Calculated properties

crystal & symmetry & theory & remark & ΔE relative to Pm [meV atom⁻¹] \\
\hline
2H-silicon carbide & #186 & WC & - & -823.8 \\
wurtzite SiGe & P63mc & PBE & doubtful: it includes the strain energy of another functional's geometry & 21.31 \\